Ga₈P₃As₅ (Cm), neutral vacancy on the P sublattice (VP) (site 1 of 3), supercell of 32 atoms by r2SCAN => average outward displacement of the defect's nearest neighbors -0.123 Å, max. displacement of host atoms 0.520 Å
Pd₅Ti₃ (P4/mmm), Be substitutional on Pd (BePd) (next to 2 Pd and 8 Ti), dopant: Be, 5% by HSE12s => DOS near EF (about ±0.4 eV) 0.483 states/eV per atom
CuNpPO (P4/nmm), neutral vacancy on the Np sublattice (VNp), supercell of 32 atoms by HSE06 => total spin magnetic moment of the cell 19.07 μB, highest spin moment of any atom 2.564 μB
TiAg₃NaTe₄ (P4̄3m), Mn substitutional on Ag (MnAg), substituted fraction x = 1/12 by MS1 => total spin magnetic moment of the cell 4 μB, highest spin moment of any atom 4.185 μB